When BeIn2SiN4 (I-42m) is calculated with sX-LDA, the calculated smallest direct gap is 2.111 eV.
We ran optB88-vdW on FrTlInCl3 (Cmmm) and found that its hole mass (harmonic mean over directions) is 0.722 m_e.